Simulation summary

When orthorhombic Mg2CdSe3 (Cmc2_1) is calculated with LDA (remark: doubtful: it includes the strain energy of another functional's geometry), the ΔE_mix vs. P63mc CdSe and P63mc MgSe is 5.124 meV atom⁻¹.